Simulation summary

We ran r²SCAN+rVV10 on Ca2SbS in R-3m and found that its mean Bader atomic volume of calcium is 14.1 Å³, its mean Bader atomic volume of antimony is 45.4 Å³ and its mean Bader atomic volume of sulfur is 33.3 Å³. When CoSb(PO4)2 in P-1, #2 is calculated with r²SCAN+U, the mean Bader atomic volume of cobalt is 10.8 Å³, the mean Bader atomic volume of antimony is 12.7 Å³, the mean Bader atomic volume of phosphorus is 2.8 Å³ and the mean Bader atomic volume of oxygen is 14.9 Å³. We ran r²SCAN+rVV10 on KBaGaTe3 in Cmcm, #63 and found that its mean Bader atomic volume of potassium is 23.1 Å³, its mean Bader atomic volume of barium is 29.3 Å³, its mean Bader atomic volume of gallium is 19.0 Å³ and its mean Bader atomic volume of tellurium is 52.5 Å³. We ran r²SCAN+rVV10 on Rb3As2 in C2/c and found that its mean Bader atomic volume of rubidium is 30.2 Å³ and its mean Bader atomic volume of arsenic is 44.2 Å³. We ran r2SCAN meta-GGA on Sb2O2(Se2O5)(SeO3)2 in Pc and found that its mean Bader atomic volume of antimony is 8.9 Å³, its mean Bader atomic volume of selenium is 14.3 Å³ and its mean Bader atomic volume of oxygen is 14.8 Å³. When La4Cu6MnS10 in P-1 is calculated with r2SCAN meta-GGA, the mean Bader atomic volume of lanthanum is 20.3 Å³, the mean Bader atomic volume of copper is 12.7 Å³, the mean Bader atomic volume of manganese is 11.9 Å³ and the mean Bader atomic volume of sulfur is 23.7 Å³. We ran r²SCAN+U on Tl2PbNpI8 in P2/m, #10 and found that its mean Bader atomic volume of thallium is 34.9 Å³, its mean Bader atomic volume of lead is 27.9 Å³, its mean Bader atomic volume of neptunium is 21.6 Å³ and its mean Bader atomic volume of iodine is 54.0 Å³. When Pt5Al in C2/m, #12 is calculated with r2SCAN meta-GGA, the mean Bader atomic volume of platinum is 17.0 Å³ and the mean Bader atomic volume of aluminum is 4.8 Å³. When MoZn in P21/m is calculated with r2SCAN meta-GGA, the mean Bader atomic volume of molybdenum is 16.1 Å³ and the mean Bader atomic volume of zinc is 13.3 Å³. When La2CuAu3Al4 in P-4m2, #115 is calculated with r2SCAN meta-GGA, the mean Bader atomic volume of lanthanum is 22.2 Å³, the mean Bader atomic volume of copper is 20.3 Å³, the mean Bader atomic volume of gold is 33.1 Å³ and the mean Bader atomic volume of aluminum is 9.8 Å³. When ScHfFeCo in F-43m, #216 is calculated with r2SCAN meta-GGA, the mean Bader atomic volume of scandium is 10.2 Å³, the mean Bader atomic volume of hafnium is 14.8 Å³, the mean Bader atomic volume of iron is 18.3 Å³ and the mean Bader atomic volume of cobalt is 18.3 Å³. We ran r2SCAN meta-GGA on ZrNbSn in I4/mmm, #139 and found that its mean Bader atomic volume of zirconium is 17.0 Å³, its mean Bader atomic volume of niobium is 18.6 Å³ and its mean Bader atomic volume of tin is 28.2 Å³.